| Crystal | Symmetry | Theory | Remark | Result |
|---|---|---|---|---|
| Rb2CuPd2S4 | Fmmm | HSE | - | calculated band gap 1.47 eV |
| NiAlGe2 | Cmmm | r²SCAN | - | density 5.49 g/cm³; energy above competing phases 32 meV/atom; cohesive energy 4.31 eV/atom; states at Fermi level 0.24 per eV per atom |
| Sc2S5 | Immm | r²SCAN+rVV10 | - | formation energy -1.31 eV/atom |
| VMo(221) surface | Fd-3m | r²SCAN | - | surface energy 3.18 J/m2 |
| CoInGaO4 | R3m | r²SCAN+U | - | largest atomic moment 2.50 μB; magnetisation 0.00 T; lead of parallel spins over the best other order -38 meV per magnetic atom |
| CrO(SO4) | C2/c | r²SCAN+U | the magnetic order is undecided | largest atomic moment 1.81 μB; magnetisation 0.00 T; lead of parallel spins over the best other order -1 meV per magnetic atom |
| Na3Os3Mo5O24 | R3 | r²SCAN+U | - | volume 12.3 Å³/atom |
| La3RuGe2 | Pnma | r²SCAN | the crystal is unstable | energy given off on taking up H2 1.91 eV per molecule |